Calculated properties

Calculations on Ruddlesden-Popper Mo2Sr3O7 (space group I4/mmm) with r2SCAN+DMFT on the frontier bands at 600 K yield an instantaneous on-site magnetic moment along a single axis from dynamical mean-field theory applied to the frontier bands of 1.56 μ_B.